First-principles data

| compound | symmetry | method | calculated energy gap [eV] |
|---|---|---|---|
| PbZn5S6 | C2/m | DFT-HSE06 | 2.62 |
| Sc4Nb4F27 | P-1 | DFT-HSE06 | 0.73 |
| Cu$_{21}$Mn$_3$Si$_3$O$_{12}$(PO$_4$)$_5$ | P3 | DFT-r2SCAN | 0.72 |
| MgB$_2$C$_2$ | Pmc2$_1$ | DFT-HSE06 | 0.08 |
| YIn$_7$O$_{12}$ | R$\bar{3}$ | DFT-HSE06 | 2.98 |
| FeTaO$_4$ | I4$_1$md | r2SCANh | 3.02 |
| YbCu$_{15}$ZnGa$_{15}$Te$_{32}$ | P1 | HSEsol | 1.37 |
| Hf$_6$O$_{11}$F$_2$ | P$\bar{1}$ | DFT-HSE06 | 5.90 |